Crystal	Space group	Method	Remark	Formation energy [eV/atom]	measured
BiAcK2Te4	P2/m, no. 10	GGA-PBEsol	-	-1.0	-
caesium uranate	I4/mmm, no. 139	optPBE-vdW	doubtful: it includes the strain energy of another functional's geometry	-2.9	formation enthalpy = -1926.3 kJ/mol, or -2.8521 eV/atom (298 K)